PBEsol ΔSCF on r2SCAN+rVV10 geometries run on amorphous HfO2 with 6.7 F per nm², surface F atom (bonded to Hf; accepting an H bond from O; 1.6 Å below the adsorbate-free surface's top heavy atom) beside intact adsorbed EtOH, coverage 0.84 per nm² (remark: its lab check passed, but had no case like this; one small patch, and a learned potential made the glass; the surface is metastable, as it has a lower form; a bond of the surface opens) finished: E_B(F 1s) (adsorbate-free surface E_vac = 0, calibrated to one experimental line) = 690.82 eV
RPBE ΔSCF on r2SCAN+rVV10 geometries run on clean Rh(111), F atom (in F5W; bonded to W; F-W 1.85 Å; one of 2 alike) of the adsorbed product of the step WF6 → WF5* + F*, areal coverage of 1.01 per square nanometer (remark: its lab check passed, but had no case like this; the product may have lower forms) finished: E_B(F 1s) (E_F = 0, calibrated to one experimental line) = 684.41 eV
r2SCAN ΔSCF on r2SCAN+rVV10 geometries run on clean (100) surface of TiN, F atom (in FS; bonded to S) of reacted SF4 (split into FS (on Ti) and 3 × F (on Ti)), areal coverage of 0.86 per square nanometer (remark: its lab check passed, but had no case like this; other products may be lower) finished: E_B(F 1s) (E_F = 0, calibrated to one experimental line) = 684.65 eV
PBEsol ΔSCF on r2SCAN geometries run on monoclinic ZrO2(010) sandwiched between TiN(001) electrodes with an excess of 5.5 O atoms/nm², added F atom (bonded to 5 Ti at 2.18 to 2.41 Å; in the electrode's outer plane) at F on N's site (in the electrode's outer plane) in a stack (remark: atoms' shifts narrowly missed their lab check; one small model of the interface; the oxide's binding energies are probably too high) finished: F 1s core-electron binding energy (CEBE) from the Fermi level, with one-line calibration to experiment = 685.53 eV
HSE06 ΔSCF on r2SCAN+rVV10 geometries run on F/AlN(0001) at θ = 0.75 F per surface Al, surface F atom (bonded to Al, and to Ga of the adsorbate; 0.1 Å below the adsorbate-free surface's top heavy atom) beside intact adsorbed GaMe3, areal coverage of 1.00 per square nanometer (remark: its lab check passed, but had no case like this; the slab has an unscreened polarization field; the slab's own field lowers the top's lines by roughly 0.55 eV against the substrate's; at best metastable, as a reacted form is lower; a bond of the surface opens) finished: E_B(F 1s) (adsorbate-free surface E_vac = 0, calibrated to one experimental line) = 692.12 eV
PBEsol ΔSCF on HSE06 geometries run on Al2O3 on InGaZnO4 (both amorphous), added F atom (bonded to 1 Ga at 1.93 Å and 1 Zn at 2.11 Å with an angle of 117°; 2.6 Å into the amorphous InGaZnO4 from the interface) at Sn on Ga's site with added F (charge 0; 2.8 Å into the amorphous InGaZnO4 from the interface) in a stack (remark: atoms' shifts narrowly missed their lab check; one small model of the interface; includes a wider rearrangement of the stack) finished: F 1s core-level binding energy referenced to the a-InGaZnO4 VBM (calibrated against one experimental line) = 682.50 eV
PBEsol ΔSCF on r2SCAN+rVV10 geometries run on (110)-oriented GaAs whose outermost Ga atoms each carry one OH and whose outermost As atoms each carry one H, F atom (in F5W; bonded to W; F-W 1.87 Å) of the adsorbed product of the step O-H* + WF6 → O-WF5* + HF, areal coverage of 0.74 per square nanometer (remark: its lab check passed, but had no case like this; the surface is metastable, as it has a lower form; the product may have lower forms; less sure, as electrons probably drifted into a level that the hole pulls down) finished: E_B(F 1s) (adsorbate-free surface E_vac = 0, calibrated to one experimental line) = 689.68 eV
r2SCAN ΔSCF on r2SCAN+rVV10 geometries run on (0001) surface of ruthenium with every fcc hollow occupied by one hydrogen atom, F atom (bonded to C; one of 2 alike) of intact adsorbed CF2, areal coverage of 0.99 per square nanometer (remark: its lab check passed, but had no case like this; at best metastable, as a reacted form is lower; a bond of the surface opens) finished: E_B(F 1s) (E_F = 0, calibrated to one experimental line) = 685.75 eV